First-principles data

HSE06 hybrid DFT gives Al4N2PAs [P3m1] a computed band gap of 0.0 eV. PET-OMat-S+D3(BJ) (machine-learned potential) gives Ga2 Se1 Te1 [Pnma] a G_VRH of 16.55 GPa, a VRH-averaged elastic modulus E of 41.63 GPa and a Poisson's ratio (Voigt–Reuss–Hill average) of 0.258. DFT (PBEsol) gives the (001) surface of Mg4YPt2 [P42/mnm] (11.1 Å film) (remark: doubtful) an average DOS within approximately ±0.2 eV of the Fermi level of 0.529 states/eV per atom. DFT (PBEsol) gives a neutral Ag vacancy (next to 8 Ag, 2 Al and 2 Cu) in Ag6Cu5Al [Amm2] (36-atom cell, from the pure elements) a formation enthalpy of 0.7 eV. r2SCAN+D3(BJ) gives the Pd_Ta defect (site 1 of 2) in 6R-TaS2 [R3m] (1 out of 8) a substitution energy of 3.2 eV. MS-B86bl gives a sheet of TaWSe4 [Pmma] (2 layers) an average DOS within approximately ±0.2 eV of the Fermi level of 0.499 states/eV per atom. r2SCAN meta-GGA gives the In_Mg defect in wurtzite MgTe (1 out of 18) a total spin magnetic moment of the cell of 0.972 μ_B and a largest on-site spin moment of 0.227 μ_B. r2SCAN meta-GGA predicts that Ag4Al5 [P-1] has an average DOS within approximately ±0.4 eV of the Fermi level of 0.311 states/eV per atom. HSE06 hybrid DFT predicts that the Li_Ag defect in 2H-Ag (2.78% Li substitution) has an average DOS within approximately ±0.4 eV of the Fermi level of 0.239 states/eV per atom. SCAN+rVV10 predicts that Y8SiAs4S3 [R-3m] has an average DOS within approximately ±0.4 eV of the Fermi level of 0.223 states/eV per atom. revPBE0 predicts that ZnBF5 [C2/c] has a computed maximum gap around the Fermi energy of 8.690 eV and a computed HOMO-LUMO gap of 8.690 eV. HSE06 hybrid DFT gives KAcSeTe [R3m] a computed maximum gap around the Fermi energy of 2.799 eV and a computed HOMO-LUMO gap of 2.799 eV. r2SCAN meta-GGA gives zinc-blende CdSe a unit-cell edge length a of 6.138 Å, a volumetric mass density of 5.498 g/cm³, a mean nearest-neighbour (NN) spacing of 2.658 Å and a mean nearest-neighbour (NN) distance of selenium for a coordination number of 4 of 2.658 Å. Experiment gives it a = 6.05 Å (cubic, 300 K) and a density of 5.66 g/cm³ (zinc blende). r2SCAN meta-GGA predicts that MnFe6Pt3Ni4 [P4mm] has an average DOS within approximately ±0.4 eV of the Fermi level of 0.671 states/eV per atom, a spin polarisation near the Fermi level of -55.86 % and a largest on-site spin moment of 3.714 μ_B. r2SCAN meta-GGA predicts that As4 Ca1 Hf1 Y2 [P2/m] has a unit-cell edge length a of 6.975 Å, a b-axis lattice constant of 4.043 Å and a lattice parameter c of 7.059 Å. r2SCAN+SOC gives the Au2 Ca1 In1(10-10) surface [P63/mmc] (4.1 Å thin film) (remark: doubtful) a vacuum work function of 3.6 eV.